Q: What does DFT (r2SCAN) give for Hf$_{4}$MoIr$_{3}$ in Fmmm?
A: The DOS within ~0.4 eV of E$_{F}$ is 0.383 states/eV per atom.

Task: estimate the DFT-LDA result for BiSb$_{2}$GaTe$_{6}$ in Cm (remark: doubtful: the average over energy may be far from the value at the Fermi level itself, and can even change the other way).
Answer: DOS within ~0.4 eV of E$_{F}$ 0.350 states/eV per atom

Task: estimate the LAK result for HfSiTe in P4/nmm.
Answer: DOS within ~0.4 eV of E$_{F}$ 0.173 states/eV per atom

Task: estimate the r2SCAN+rVV10 result for substitutional lead on the cobalt site in Heusler FeCo$_{2}$Ge (1/16 substitution).
Answer: DOS within ~0.4 eV of E$_{F}$ 0.493 states/eV per atom, spin polarisation near the Fermi level -44.30 %, net spin magnetization integrated over the cell 48.48 μB and largest atomic spin magnetic moment 3.199 μB

Task: estimate the DFT (r2SCAN) result for a neutral Sc vacancy (site 1 of 2) in Sc2SbTe in R3m (28-atom cell).
Answer: DOS within ~0.4 eV of E$_{F}$ 0.450 states/eV per atom

Task: estimate the hybrid DFT (HSE06) result for Si substituting for C (site 1 of 2) in Ta3Nb4C2N5 in P3m1 (16.7% Si).
Answer: DOS within ~0.4 eV of E$_{F}$ 0.318 states/eV per atom

Task: estimate the hybrid DFT (HSE06) result for Zr$_{4}$GaSb in P4/mcc.
Answer: DOS within ~0.4 eV of E$_{F}$ 0.498 states/eV per atom

Q: What does SOGGA give for substitutional selenium on the phosphorus site (site 4 of 4) in Zr$_{7}$P$_{4}$ in P-1 (1/16 substitution)?
A: The DOS within ~0.4 eV of E$_{F}$ is 0.674 states/eV per atom.

Q: What does r2SCAN+rVV10 give for substitutional chromium on the molybdenum site (next to 3 S and 3 Se) in TaMoS$_{3}$Se in P1 (1/4 substitution)?
A: The DOS within ~0.4 eV of E$_{F}$ is 0.380 states/eV per atom, the spin polarisation near the Fermi level is -12.60 %, the net spin magnetization integrated over the cell is 1.603 μB and the largest atomic spin magnetic moment is 2.412 μB.

Q: What does DFT (PBEsol) give for substitutional copper on the nickel site (site 2 of 4) in PdNi$_{7}$ in P4/mmm (doped with 14.3% copper)?
A: The DOS within ~0.4 eV of E$_{F}$ is 1.455 states/eV per atom, the spin polarisation near the Fermi level is -55.36 %, the net spin magnetization integrated over the cell is 3.671 μB and the largest atomic spin magnetic moment is 0.684 μB.

Task: estimate the r2SCAN+rVV10 result for substitutional scandium on the titanium site in TiVMo$_{2}$O$_{6}$ in R3 (1/4 substitution) (remark: doubtful: the cells may differ in a second way, such as a distortion that only some of them made, so their differences needn't come from the stated change).
Answer: DOS within ~0.4 eV of E$_{F}$ 0.160 states/eV per atom and spin polarisation near the Fermi level -12.74 %

Q: What does DFT (PBEsol) give for substitutional titanium on the zirconium site in ZrIrPdAl in F-43m (1/8 substitution)?
A: The DOS within ~0.4 eV of E$_{F}$ is 0.581 states/eV per atom.